{"compound": "AuGaSe2 (gold gallium selenide)", "space_group": "P4_2/m, no. 84", "system": "(101)-oriented surface, 17.6 Å thick film", "method": "HSE06 hybrid DFT", "electron affinity [eV]": 3.55}
{"compound": "Al2In4P5As", "space_group": "Cm, no. 8", "system": "silicon-for-phosphorus substitution (site 3 of 5), sublattice concentration 1/15", "method": "HSE06 hybrid DFT", "calculated maximum bandgap in the neighbourhood of the Fermi energy [eV]": 1.657, "calculated HOMO-LUMO gap [eV]": 0.000}
{"compound": "MgLaNO", "space_group": "Pmc21", "system": "neutral N vacancy, 32-atom cell", "method": "HSE06 hybrid DFT", "average nearest-neighbor outward relaxation at the defect site [angstrom]": 0.142, "maximum host-atom displacement [angstrom]": 0.206}
{"compound": "BaMg4Ge3 (barium magnesium germanide)", "space_group": "P4/mmm, no. 123", "system": "neutral germanium self-interstitial, 32-atom cell, chemical potentials of the pure elements", "method": "r2SCAN meta-GGA", "defect formation energy [eV]": 1.47}
{"compound": "SrTl3", "space_group": "Pm-3m", "system": "(111) surface, 11.3 Å film", "method": "vdW-DF3-opt1", "remark": "doubtful: it includes the strain energy of another functional's geometry", "surface formation energy [J m⁻²]": 0.56}
{"compound": "Ni3AgSn3 intermetallic", "space_group": "Cm, no. 8", "system": "(010)-oriented surface, 4.1 Å thick film", "method": "HSE06 hybrid DFT", "calculated energy gap [eV]": 0.00}
{"compound": "Cu2MgSiS4", "space_group": "I-42m, no. 121", "system": "antimony-for-silicon substitution, sublattice concentration 1/4", "method": "r2SCAN+SOC", "remark": "doubtful: it includes the strain energy of another functional's geometry", "energy of substitution [eV]": 2.73}
{"compound": "CdZnTe2 (cadmium zinc telluride)", "space_group": "Pmc2_1, no. 26", "method": "DFT (PBEsol)", "E_f [eV/atom]": -0.38}
{"compound": "InSbS", "space_group": "C2/m", "system": "Se substituting for S, 1 in 12", "method": "MACE-MPA-0+D3(BJ) (machine-learned potential)", "energy of substitution [eV]": 0.23}
{"compound": "InGaSe3 (indium gallium selenide)", "space_group": "C2/m, no. 12", "method": "PET-OMat-S+D3(BJ) (machine-learned potential)", "V/N [Å3/atom]": 26.1}
{"compound": "V3Mn4Si", "space_group": "R-3m", "system": "W substituting for V (8-fold site), 1 in 12", "method": "DFT (PBEsol)", "N(E) within ~0.4 eV of EF [states/eV per atom]": 0.637, "spin polarization near EF [%]": -20.30, "net spin magnetisation per cell [μB]": 2.754, "maximum local spin moment [μB]": 0.419}
{"compound": "strontium iodide", "space_group": "R-3m, no. 166", "system": "2D sheet, 2L", "method": "r2SCAN+D3(BJ)", "electron affinity [eV]": 2.57}